DFT results

Q: What does r2SCAN meta-GGA give for pyrochlore Lu2V2O7(111) (space group Fd-3m, no. 227)?
A: The surface energy is 0.97 J m-2.

Task: estimate the HSE06 hybrid DFT result for BaBAsO5 (space group P3121).
Answer: total magnetic moment per atom 0.00 μB per atom

Q: What does ensemble Monte Carlo (on r2SCAN's valleys corrected by HSE06) give for ZnGeAsP (space group I212121, no. 24)?
A: The electron drift velocity vd at E = 100 kV/cm is 0.70 10⁷ cm/s.

Q: What does r2SCAN meta-GGA give for Cu2ZnGeTeS3 (space group Cm)?
A: The BTE-calculated LTC along the a axis at 300 K using r2SCAN is 7.53 W m-1 K-1, the κph(300 K) parallel to b from the Peierls–Boltzmann equation at the r²SCAN level is 6.05 W m-1 K-1, the κL along c at 300 K (r2SCAN-BTE) is 6.86 W m-1 K-1, the thermal-conductivity-weighted median phonon mean free path at 300 K from r2SCAN BTE calculations is 131.6 nm, the isotope-pure κph at T = 300 K, averaged over directions (BTE, r2SCAN) is 6.79 W m-1 K-1 and the four-phonon scattering fraction for heat-carrying modes at 300 K from the Boltzmann transport equation with r2SCAN is 13.5 %.

Q: What does r2SCAN+U, quasi-harmonic to first order give for ZnNi9O10 (space group P-1, no. 2)?
A: The average linear thermal expansion coefficient at 300 K (r2SCAN+U) is 9.8 10⁻⁶/K, the mean linear thermal expansion coefficient from 300 to 1000 K calculated with r2SCAN+U is 11.4 10⁻⁶/K, the mean Grüneisen coefficient at 300 K using Hubbard-corrected r2SCAN is 1.65 and the r2SCAN+U thermal pressure coefficient at 300 K is 6.01 MPa/K.

Q: What does r2SCAN+rVV10, an upper bound give for SiTe (space group Cmc21)?
A: The E_nonpolar − E_polar is 10.5 meV/atom.

Task: estimate the r2SCAN+rVV10 result for Mg4Al6O13 (space group I-43m, no. 217).
Answer: total magnetic moment per atom 0.00 μB per atom

Q: What does PBE0 give for thortveitite-type calcium pyroarsenate (space group C2/m, no. 12)?
A: The theoretical min. direct gap is 6.52 eV, the theoretical energy gap including spin-orbit interaction is 6.52 eV, the mass per unit volume is 3.57 g/cm3 and the signed distance to the hull of all other phases (positive above) is -17 meV/atom.

Task: estimate the r2SCAN meta-GGA result for TiNb4In (space group C2/m, no. 12) (remark: the magnetic order is undecided).
Answer: maximum atomic magnetic moment μ_max 0.22 μB, magnetisation μ0M 0.00 T, absolute value of the spin polarization at EF 0.00 % and energy gain of the FM state over the most stable alternative spin configuration 0.0 meV per magnetic atom

Q: What does r2SCAN meta-GGA give for Sr4PdO6 (space group R-3c, no. 167)?
A: The mass per unit volume is 5.65 g/cm3, the signed distance to the hull of all other phases (positive above) is -28 meV/atom and the crystal binding energy relative to isolated atoms is 5.02 eV atom⁻¹.

Task: estimate the r2SCAN meta-GGA result for K3SbTe3 (space group P213, no. 198).
Answer: E_form -0.95 eV atom⁻¹

Task: estimate the r2SCAN meta-GGA result for Bi2Te4O11(101) (space group C2/c, no. 15).
Answer: VBM depth below vacuum 6.02 eV

Task: estimate the r2SCAN meta-GGA result for Cu2CdSiSe4 (space group P-42m, no. 111).
Answer: theoretical band gap Eg 0.41 eV

Task: estimate the AMSET without the carriers' screening of phonons (r2SCAN's bands fitted to HSE06's, with spin-orbit coupling) result for MgCdTeS (space group R3m, no. 160).
Answer: AMSET-calculated hole mobility μh at 600 K 24 cm²/Vs, AMSET power factor S²σ at optimal hole doping at 600 K 5.8 μW/(cm K²), S (AMSET, p = 10¹⁹ cm⁻³, T = 600 K) 329 μV K⁻¹, dimensionless figure of merit at 600 K, optimized over hole concentration, for an assumed phonon thermal conductivity 0.30, hole drift mobility along the second-best axis at T = 600 K from AMSET 36 cm²/Vs and 1/τ_POP (holes, pure crystal, 600 K) 162.1 per ps

Q: What does Boltzmann equation in the hybrid HSE06+D3 give for ilmenite-type lithium metaarsenate (temperature: 300)?
A: The mean phonon thermal conductivity at 300 K from Boltzmann transport with the HSE06 hybrid functional is 25.22 W m-1 K-1, the smallest eigenvalue of κ_lat (HSE06, phonon BTE, T = 300 K) is 9.44 W m-1 K-1, the ratio of maximum to minimum directional lattice thermal conductivity at 300 K from the Boltzmann transport equation with HSE06 is 3.51, the average fractional linewidth Γ/ω at T = 300 K from the HSE06 phonon BTE is 1.33 % and the ratio of coherences' conductivity κC to total lattice thermal conductivity at 300 K (Boltzmann equation, HSE06) is 1.56 %.

Task: estimate the r2SCAN+rVV10, with independent particles result for Pr3Mg2Zn9 (space group Immm, no. 71).
Answer: extinction coefficient κ of the film at a wavelength of 365 nm 2.65 and film n at 365 nm 1.98

Task: estimate the the Boltzmann equation for a metal (on r2SCAN's electron-phonon coupling, with PBEsol's spin-orbit correction) result for Hf4C2N (space group C2/m).
Answer: electron mean free path λ at 300 K (r2SCAN, with any SOC correction) 6.4 nm, ρph(300 K) from r2SCAN with any SOC correction 35.19 uOhm cm, ρ(300 K) for 8 nm × 8 nm wire (r2SCAN, SOC-corrected where applicable) 53.5 uOhm cm, Drude momentum relaxation time of electrons at 300 K in r2SCAN, with any spin-orbit coupling correction included 12.5 fs, ratio of worst-direction to best-direction resistivity in r2SCAN, after any SOC correction 1.26 and lowest principal value of ρe-ph at 300 K from r2SCAN with any correction for spin-orbit interaction 31.40 uOhm cm

Q: What does r2SCAN+rVV10 give for the (211) surface of Sr2ZnGe2OS6 (space group P-421m)?
A: The surface energy is 0.68 J m-2.

Task: estimate the r2SCAN meta-GGA result for SrIrIn2 (space group Cmcm, no. 63).
Answer: average volume per atom 24.2 A^3/atom

Task: estimate the r2SCAN, quasi-harmonic to first order result for YNiGe (space group Pnma, no. 62).
Answer: average linear CTE at 300 K (r2SCAN) 12.5 10⁻⁶/K, mean linear CTE (300–1000 K, r2SCAN) 13.0 10⁻⁶/K, average Grüneisen parameter at 300 K (r2SCAN) 1.81 and (∂P/∂T)_V at 300 K (r2SCAN) 4.09 MPa/K

Task: estimate the HSE06 hybrid DFT result for SrCu2O2 (space group I41/amd, no. 141) (temperature: 300).
Answer: lattice thermal cond. κ_latt ∥ c (T = 300 K, HSE06, Boltzmann eq.) 2.45 W m-1 K-1

Q: What does r2SCAN meta-GGA give for NaCa2N (space group R3m, no. 160)?
A: The transport spin polarisation Pt (negative for minority spin) is 0.00 %, the lowest plasma frequency ωp along any direction is 1.06 eV, the maximum plasma frequency over all directions is 4.50 eV, the bulk resistivity times mean free path, ρ0λ is 24.8 10⁻¹⁶ Ω m², the resistivity–mean free path product along the most favorable axis is 17.2 10⁻¹⁶ Ω m² and the resistivity times electron mean free path along the axis where the product is largest is 223.5 10⁻¹⁶ Ω m².

Q: What does AMSET without the carriers' screening of phonons (r2SCAN's bands fitted to HSE06's, with spin-orbit coupling) give for LaCuTeS (space group P21/c)?
A: The ratio of POP to total scattering rate for holes in the pristine crystal at T = 600 K is 99 %, the best-to-worst-axis S²σ ratio at 600 K from AMSET, at the hole concentration that maximises the best-axis S²σ is 1.7, the p-type PF_max (AMSET, best axis, 600 K) is 10.9 μW/(cm K²), the σ (p = 10¹⁹ cm⁻³, 600 K, AMSET) is 31 S/cm and the hole mobility at p = 10¹⁹ cm⁻³ and 600 K (AMSET) is 19 cm²/Vs.

Q: What does HSE06 hybrid DFT give for clinopyroxene CaZnGe2O6?
A: The E_form is -2.03 eV atom⁻¹.

Q: What does r2SCAN+rVV10 give for Dy2GeBr2 (space group P-3m1, no. 164)?
A: The average volume per atom is 28.6 A^3/atom.

Q: What does r2SCAN meta-GGA give for beta-gallium oxide (space group C2/m, no. 12)?
A: The shear modulus μ is 80 GPa and the modulus of elasticity is 208 GPa.
Measurements on it find a shear modulus of 88 GPa (β, 298 K, Voigt average of measured single-crystal stiffnesses) and a Young's modulus of 228 GPa (β, Voigt average from measured single-crystal stiffnesses).

Q: What does r2SCAN+U, with HSE06's ε∞ give for Na3TiF6 (space group P21/c)?
A: The maximum zone-center phonon frequency with LO-TO splitting is 606 1/cm and the birefringence Δn at zero frequency is 1.734.

Task: estimate the r2SCAN meta-GGA result for Zr4CuGe (space group P4/mcc, no. 124).
Answer: average volume per atom 19.7 A^3/atom

Task: estimate the phonons alone in r2SCAN, at 300 K result for Nb2VB6 (space group P6/mmm, no. 191).
Answer: electron mean free path λ at 300 K (r2SCAN, with any SOC correction) 6.9 nm and resistivity due to electron-phonon scattering at 300 K 11.70 uOhm cm

Task: estimate the Boltzmann equation in PBEsol result for Ca3Ga2Ge2SiO12 (space group I41/acd, no. 142) (temperature: 300).
Answer: mean frequency-normalised phonon broadening at 300 K from Boltzmann transport with the PBEsol functional 1.38 % and κC/(κP + κC) at T = 300 K (PBEsol phonon BTE) 12.54 %

Task: estimate the HSE06 hybrid DFT result for Sr8Sb4OF2 (space group I4/mmm, no. 139).
Answer: birefringence at 193 nm from the HSE06 band structure 0.491 and real part of the complex refractive index at 193 nm from HSE06 bands 1.34

Q: What does a photodiode's simulation (drift-diffusion, with HSE06's gap and carriers and r2SCAN's spectrum) give for CuPN2 (space group I-42d, no. 122)?
A: The bandwidth × quantum efficiency is 0.00 GHz and the QE at 980 nm is 0.00 %.